First-principles data

At the r²SCAN+SOC level, PtAl4Ga (space group P4/mmm) (on the lattice of PtAl4Si) shows an average DOS within approximately ±0.2 eV of the Fermi level of 0.239 states/eV per atom.
At the r2SCAN level, La4MnPdN4 (space group Cmmm) shows an average DOS within approximately ±0.2 eV of the Fermi level of 0.197 states/eV per atom and a spin polarization around the Fermi energy of -17.44 %.
At the r²SCAN+SOC level, Ti2V4Pd3 (space group Fmm2) (+4.5% shear strain between [010] and [001]) shows an average DOS within approximately ±0.2 eV of the Fermi level of 1.262 states/eV per atom.
At the HSE06 level, Fe3PtNi2 (space group P3m1) shows an average DOS within approximately ±0.2 eV of the Fermi level of 0.403 states/eV per atom, a spin polarization around the Fermi energy of -42.21 % and a highest spin magnetic moment among all atomic sites of 3.250 Bohr magnetons.
According to r²SCAN+SOC, AuSi4Sb2 (space group C2/m) (+1% biaxial strain in the (001) plane) has an average DOS within approximately ±0.2 eV of the Fermi level of 0.319 states/eV per atom.
At the rMGGAC level, MoReGaC (space group P-3m1) shows an average DOS within approximately ±0.2 eV of the Fermi level of 0.874 states/eV per atom.
At the rSCAN level, RuAg3Co2 (space group P3m1) shows an average DOS within approximately ±0.2 eV of the Fermi level of 0.653 states/eV per atom, a spin polarization around the Fermi energy of -50.68 % and a highest spin magnetic moment among all atomic sites of 2.176 Bohr magnetons.
At the HSE06 level, MoIrNi (space group P2_1/m) (-1% biaxial strain in the (001) plane) shows an average DOS within approximately ±0.2 eV of the Fermi level of 0.540 states/eV per atom, a strain energy of 3.878 meV/atom and an average in-plane stress (tensile positive) of -4.560 GPa.
At the r²SCAN-L level, V3Cr3Ge2 (space group R32) shows an average DOS within approximately ±0.2 eV of the Fermi level of 0.505 states/eV per atom.
At the TASK level, MgPd5Sn (space group P4/mmm) shows an average DOS within approximately ±0.2 eV of the Fermi level of 0.477 states/eV per atom.
According to PBEsol, PdCuSn4 (space group P4/mmm) (on the lattice of PdAgSn4) has an average DOS within approximately ±0.2 eV of the Fermi level of 0.379 states/eV per atom, a polycrystalline shear modulus in the Voigt-Reuss-Hill approximation of 14.05 GPa, a Hill Young's modulus EH of 39.01 GPa, an elastic stiffness constant C11 of 78.67 GPa, an elastic stiffness constant C12 of 55.32 GPa and an elastic stiffness constant C13 of 43.98 GPa.
At the LDA level, W2CoAl3 (space group R-3m) (-3% biaxial strain in the (0001) plane) shows an average DOS within approximately ±0.2 eV of the Fermi level of 0.304 states/eV per atom.